With r2SCAN+rVV10, we obtain for H2 adsorbed on bare NiAl(110) (0.92 nm² cell) a minimum interatomic distance between H of the adsorbed molecule and Ni of the substrate surface of 1.59 Å, an adsorption-induced strain of the molecule's most stretched H–H bond of 18 % and a net charge of the adsorbed molecule by Bader charge analysis of -0.07 e.